Computed values

formula; functional; remark; activation barrier from the adsorbed reactant [eV]
the reaction CH2C(CH2)C(CH)CH* → CH2C(CH2)CCH* + CH* on Ru/Si-terminated CsCl-type RuSi(110); r2SCAN+rVV10//rev-vdW-DF2; "the same calculation in rev-vdW-DF2 missed its lab check; the surface itself rearranges"; 1.33